First-principles data

Ga4P2AsSb [I-4] by SevenNet-0 (machine-learned potential) → stiffness matrix element C44 30.56 GPa, highest zone-center phonon frequency of the computed cell 320.6 cm⁻¹, polycrystalline Poisson's ratio ν (Hill average) 0.315, empirically predicted hardness HV 3.919 GPa, isotropic aggregate VP 4.484 km/s, aggregate shear-wave velocity VS 2.329 km/s
In2NiAg [P-6m2] by MACE-MPA-0 (machine-learned potential) → stiffness matrix element C44 14.61 GPa, highest zone-center phonon frequency of the computed cell 185.6 cm⁻¹, polycrystalline Poisson's ratio ν (Hill average) 0.443, isotropic aggregate VP 2.977 km/s, aggregate shear-wave velocity VS 0.953 km/s, Debye temperature from elastic constants 121.2 K
Ga2ZnSe2S2 [P-42m], 2 + 2 superlattice by PET-OMAD-S (machine-learned potential) → stiffness matrix element C44 37.07 GPa, polycrystalline Poisson's ratio ν (Hill average) 0.256, isotropic aggregate VP 4.362 km/s, aggregate shear-wave velocity VS 2.500 km/s, Debye temperature from elastic constants 296.0 K
Pt2AgGa [P4/mmm] by MACE-MPA-0 (machine-learned potential) → stiffness matrix element C44 50.92 GPa, polycrystalline Poisson's ratio ν (Hill average) 0.368, isotropic aggregate VP 3.755 km/s, aggregate shear-wave velocity VS 1.715 km/s, Debye temperature from elastic constants 229.4 K
CdAuSc2 [P4/mmm] by SevenNet-l3i5 (machine-learned potential) → stiffness matrix element C44 30.54 GPa, highest zone-center phonon frequency of the computed cell 208.8 cm⁻¹, polycrystalline Poisson's ratio ν (Hill average) 0.370, isotropic aggregate VP 3.641 km/s, aggregate shear-wave velocity VS 1.652 km/s, Debye temperature from elastic constants 199.5 K
VTe2 [P-3m1] by r²SCAN+D3(BJ) → stiffness matrix element C44 -6.56 GPa, maximum local spin moment 1.634 μ_B
Co3Mn [P4/mmm] by MACE-MPA-0 (machine-learned potential) → stiffness matrix element C44 132.9 GPa, highest zone-center phonon frequency of the computed cell 207.8 cm⁻¹, polycrystalline Poisson's ratio ν (Hill average) 0.363
SnPtBaGe2 [I4mm] by PET-MAD-S 1.6 (machine-learned potential) → stiffness matrix element C44 37.64 GPa, polycrystalline Poisson's ratio ν (Hill average) 0.295, isotropic aggregate VP 3.764 km/s, aggregate shear-wave velocity VS 2.028 km/s, Debye temperature from elastic constants 235.1 K
BiAl2Cs2AsH2 [P3m1], 1 + 1 superlattice by PET-MAD-S 1.6 (machine-learned potential) → stiffness matrix element C44 19.18 GPa, polycrystalline Poisson's ratio ν (Hill average) 0.264, isotropic aggregate VP 3.348 km/s, aggregate shear-wave velocity VS 1.897 km/s, Debye temperature from elastic constants 208.4 K
HgMg2As2 [P3m1] by PBEsol → stiffness matrix element C44 19.12 GPa, highest zone-center phonon frequency of the computed cell 249.6 cm⁻¹, polycrystalline Poisson's ratio ν (Hill average) 0.348, isotropic aggregate VP 3.708 km/s, aggregate shear-wave velocity VS 1.790 km/s, Debye temperature from elastic constants 215.5 K
AlCoSi [P4/nmm] by PET-OMat-S (machine-learned potential) → stiffness matrix element C44 70.80 GPa, highest zone-center phonon frequency of the computed cell 433.7 cm⁻¹, polycrystalline Poisson's ratio ν (Hill average) 0.273, isotropic aggregate VP 7.240 km/s, aggregate shear-wave velocity VS 4.049 km/s, Debye temperature from elastic constants 565.0 K
TiZrSe2H2Br2 [R3m], 1 + 1 superlattice by PET-OMAD-S+D3(BJ) (machine-learned potential) → stiffness matrix element C44 15.58 GPa, polycrystalline Poisson's ratio ν (Hill average) 0.249
GaInZnCu4Mn [P4/mmm], 1 + 1 superlattice by MACE-MPA-0 (machine-learned potential) (remark: doubtful: it relaxed to a cell whose proportions differ from the given one's by over 8%) → stiffness matrix element C44 63.69 GPa, highest zone-center phonon frequency of the computed cell 217.9 cm⁻¹, polycrystalline Poisson's ratio ν (Hill average) 0.383, isotropic aggregate VP 4.204 km/s, aggregate shear-wave velocity VS 1.831 km/s, Debye temperature from elastic constants 254.1 K
Co2WMoTi2Nb2 [P4mm], 1 + 1 superlattice by PET-OMat-S (machine-learned potential) → stiffness matrix element C44 39.06 GPa, polycrystalline Poisson's ratio ν (Hill average) 0.367, isotropic aggregate VP 5.208 km/s, aggregate shear-wave velocity VS 2.390 km/s, Debye temperature from elastic constants 323.4 K
Cu2Co2NbTi [P-3m1] by MACE-MPA-0 (machine-learned potential) → stiffness matrix element C44 37.56 GPa, highest zone-center phonon frequency of the computed cell 291.6 cm⁻¹, polycrystalline Poisson's ratio ν (Hill average) 0.402, isotropic aggregate VP 5.040 km/s, aggregate shear-wave velocity VS 2.043 km/s, Debye temperature from elastic constants 291.7 K
Cu3NiPt4 [P4/mmm] by PBEsol → stiffness matrix element C44 111.3 GPa, highest zone-center phonon frequency of the computed cell 246.2 cm⁻¹, polycrystalline Poisson's ratio ν (Hill average) 0.347, isotropic aggregate VP 4.564 km/s, aggregate shear-wave velocity VS 2.207 km/s, Debye temperature from elastic constants 312.7 K